{"formula": "GeNiY2", "case": "(010) film, slab thickness of about 8 Å, indexed in the ordered cell, Ni atoms nearest the surface replaced with Pd", "xc": "PBEsol", "electron work function [eV]": 3.42}
{"formula": "AgBr4Cs5", "sg": "I4/mmm, #139", "case": "(110) surface, t_film = 7.2 Å", "xc": "PBEsol", "theoretical electronic band gap [eV]": 2.15}
{"formula": "PdTi5", "sg": "P4/mmm, #123", "case": "(110) surface, t_film = 8.2 Å", "xc": "PBEsol", "surface energy [J/m^2]": 1.89}
{"formula": "Hf5Pd3", "sg": "P4/mmm, #123", "xc": "PBEsol", "V/N [Å^3/atom]": 18.6}
{"formula": "CGa6Zr10", "sg": "P-31m, #162", "xc": "PET-OMAD-S (machine-learned potential)", "enthalpy of formation [eV per atom]": -0.66}
{"formula": "HfS2 (hafnium disulfide)", "sg": "R-3m, #166", "case": "sheet, layer count 2", "xc": "r²SCAN+rVV10", "electron affinity χ [eV]": 5.19}
{"formula": "ScPtO4", "sg": "P-1", "xc": "r2SCAN", "density ρ [g/cc]": 6.891, "average nearest-neighbor distance ⟨dNN⟩ [Å]": 1.807, "avg. distance from Sc to its 8 NNs [Å]": 2.393}
{"formula": "Rh4Sc", "sg": "I4/m, #87", "xc": "PET-MAD-S 1.6 (machine-learned potential)", "V/N [Å^3/atom]": 14.7}